Computed values

When O-site vacancy in 2:1 In:Ga amorphous oxide (cation atomic ratio) (realization no. 1 of the 180-atom cell, electron chemical potential at the CBM, atomic reference ½O2) is calculated with HSE06 (relaxed in HSE06) (remark: a learned potential made the glass; not checked against measurements), the lowest defect formation energy over all sites, charge state +2 is 1.70 eV and the lowest defect formation energy over all sites, charge state 0 is 2.49 eV. We ran r2SCAN-D4/SMD//B3LYP-D4 on Si-O hydrolysis aided by H2PO4⁻ (aqueous, SiO2 modeled as the cluster SiF3-OSi(OH)3) (with 3 extra explicit water molecules and 1 M etchant, via an associative route) (remark: this method missed its lab check; the vibrations don't confirm a saddle) and found that its G_rel of the 1st TS (forming Si–O bond, 25 °C, zero at separated reactants) is 3.3 kJ mol⁻¹.